According to HSEsol, CdPb2SnTe4 in Cccm, no. 66 has an electronic DOS in a window of about ±0.4 eV centered on the Fermi energy of 0.046 states/eV per atom. According to r2SCAN, TiSnPtTe6 in Cm has an enthalpy of formation of -0.43 eV atom⁻¹.